GdScRuB6 (space group Pbam) / r2SCAN (remark: the magnetic order is undecided) / largest atomic moment 6.96 μB / magnetisation 0.00 T / size of the spin polarisation at Fermi level 0.00 % / lead of parallel spins over the best other order -1 meV per magnetic atom
Cs2KNi3O6 (space group P6/mmm) / r2SCAN+U / largest atomic moment 0.86 μB / magnetisation 0.00 T / lead of parallel spins over the best other order -4 meV per magnetic atom
NaTiO2 (space group Fd-3m) / r2SCAN (remark: the magnetic order is undecided) / largest atomic moment 0.56 μB / magnetisation 0.00 T
Ti3MnCo4Sn3Sb (space group P-43m) / r2SCAN / largest atomic moment 3.58 μB / magnetisation 0.05 T / size of the spin polarisation at Fermi level 17 % / lead of parallel spins over the best other order 10 meV per magnetic atom
cubic CoGe / r2SCAN (remark: the magnetic order is undecided) / largest atomic moment 0.50 μB / magnetisation 0.00 T / size of the spin polarisation at Fermi level 0.00 % / lead of parallel spins over the best other order -3 meV per magnetic atom
Sc3TiCo4 (space group Im-3m) / r2SCAN / largest atomic moment 1.21 μB / magnetisation 0.14 T / size of the spin polarisation at Fermi level 48 %
Ti5V4Fe15Si8 (space group F-43m) / r2SCAN (remark: the magnetic order is undecided) / largest atomic moment 1.64 μB / magnetisation 0.19 T / size of the spin polarisation at Fermi level 80 %
MnHf4S8 (space group F-43m) / r2SCAN+rVV10 / largest atomic moment 4.09 μB / magnetisation 0.00 T / size of the spin polarisation at Fermi level 0.00 % / lead of parallel spins over the best other order -8 meV per magnetic atom